Crystal, Space group, Method, Calculated least direct gap [eV]
LiAlSeBr2, C222, HSE06 hybrid DFT, 4.82